Simulation summary

Sr2ScWO6 (R-3); r2SCAN+U; nearest neighbours (W–O) 1.97 Å; nearest neighbours (Sc–O) 2.09 Å; nearest neighbours (Sr–O) 2.56 Å